Calculations on an O atom (bonded to 1 In and 2 Zn; 3.51 Å from the defect) at interstitial H (charge -1; as a hydroxyl; nearest metals Zn at 2.3 Å, In at 2.5 Å, In at 2.6 Å, In at 3.0 Å and Ga at 3.5 Å) in amorphous InGaZnO4 of low density (5.53 g/cm³) with HSE06 on r2SCAN geometries (remark: such values missed their lab check; a learned potential made the glass; metals trap two of the electrons, and in HSE06 such forms are almost never as stable as charge +1; includes a lasting rearrangement of the glass) yield a quadrupole coupling C_Q of ¹⁷O of 4.00 MHz.